Simulation summary

formula & symmetry & case & functional & remark & surface formation energy [J/m²] \\
\hline
Zr$_{5}$Pb$_{3}$Si & P6$_{3}$/mcm & (10$\bar{1}$0)-oriented surface & DFT-r2SCAN & - & 1.29 \\
ZrNbCo$_{4}$Sn$_{2}$ & P4/mmm & (112)-oriented surface & r2SCAN+rVV10 & - & 2.19 \\
Mn3Ir & P63/mmc & (10-13) surface & DFT-r2SCAN & - & 1.93 \\
Ti4Cr2Ge5 & Ibam & (010) surface & DFT-r2SCAN & - & 1.70 \\
Mn$_{3}$Cu$_{2}$ & I4/mmm & (101)-oriented surface & DFT-r2SCAN & - & 1.96 \\
Mn$_{3}$Sn & Pm$\bar{3}$m & (111)-oriented surface & DFT-r2SCAN & - & 1.06 \\
TlZr$_{3}$F$_{13}$ & P$\bar{3}$m1 & (0001)-oriented surface & r2SCAN+rVV10 & - & 0.25 \\
Cs4SnTe4 & I-42m & (310) surface & r2SCAN+rVV10 & - & 0.09 \\
Mo$_{2}$N$_{3}$ & Cmc2$_{1}$ & (001)-oriented surface & DFT-r2SCAN & - & 0.60 \\
NaCa2YFe2Nb2O12 & Cc & (001) surface & DFT-r2SCAN & may be polar & 1.20 \\
V$_{3}$B$_{4}$ & Immm & (110)-oriented surface & DFT-r2SCAN & - & 3.23 \\
NiRhAl2 & P4/mmm & (101) surface, no spin & DFT-r2SCAN & - & 2.24 \\
TiNi4P2 & P42/mnm & (110) surface & DFT-r2SCAN & - & 2.01 \\
ScRe2C2 & P-3m1 & (01-11) surface & DFT-r2SCAN & - & 2.32 \\
C$_{26}$H$_{26}$O$_{2}$N$_{10}$S$_{14}$ & P$\bar{1}$ & (001)-oriented surface & r2SCAN+rVV10 & - & 0.20 \\
NiPdCl$_{4}$ & P2/m & (11$\bar{1}$)-oriented surface & r2SCAN+U & - & 0.22 \\
V$_{2}$Fe$_{4}$BeSi & R$\bar{3}$m & (11$\bar{2}$3)-oriented surface, non-spin-polarized & DFT-r2SCAN & - & 3.74 \\
Mn3Te2Cl4 & Pnnm & (010) surface & r2SCAN+rVV10 & - & 0.25 \\
Nb6BiSb & F4132 & (331) surface & DFT-r2SCAN & - & 2.09 \\
InNb$_{2}$O$_{6}$ & C2/m & (001)-oriented surface & DFT-r2SCAN & - & 0.46 \\
zinc thiogallate & P$\bar{4}$2m & (112)-oriented surface & DFT-PBEsol & - & 0.61 \\
SrMnO$_{2}$ & P3m1 & (10$\bar{1}$1)-oriented surface & r2SCAN+U & may be polar & 0.79 \\
lithium aluminum selenide & I$\bar{4}$2d & (211)-oriented surface & DFT-r2SCAN & - & 0.64 \\
YPd$_{15}$Sn$_{4}$ & P4/mmm & (113)-oriented surface & DFT-r2SCAN & - & 1.41 \\
Cs$_{3}$Ag$_{3}$Bi$_{2}$ & C2/m & (100)-oriented surface & DFT-r2SCAN & - & 0.15 \\
CsRbAg$_{2}$(NO$_{3}$)$_{2}$F$_{2}$ & P$\bar{6}$m2 & (0001)-oriented surface & DFT-r2SCAN & - & 0.20 \\
Ti$_{2}$W$_{3}$C$_{3}$ & R$\bar{3}$m & (10$\bar{1}$7)-oriented surface & DFT-r2SCAN & - & 1.98 \\
Li3LaAs2 & P63mc & (11-20) surface & DFT-r2SCAN & - & 0.73 \\
Mn$_{2}$Ir$_{3}$Al$_{2}$ & I4/mmm & (107)-oriented surface & DFT-r2SCAN & - & 2.11 \\
tetragonal dichromium boride & - & (103)-oriented surface, non-spin-polarized & DFT-r2SCAN & - & 3.93 \\
iodine pentoxide & P2$_{1}$/c & (011)-oriented surface & DFT-r2SCAN & - & 0.30 \\
Sc2Fe3Si & P63/mmc & (20-23) surface & DFT-PBEsol & - & 2.35 \\